Computed values

When a sheet of VSe2H is calculated with vdW-DF-cx, the CBM depth below vacuum is 4.44 eV.